First-principles data

| Compound | Space group | Method | Result |
|---|---|---|---|
| monoclinic Co4Al4SiGe | C2/m, #12 | r²SCAN | mean distance from Si to its 6 nearest neighbours 2.339 Å; mean distance from Ge to its 6 nearest neighbours 2.372 Å |
| triclinic SiGeSe4O12 | P-1, #2 | r²SCAN | mean distance from Si to its 6 nearest neighbours 1.787 Å |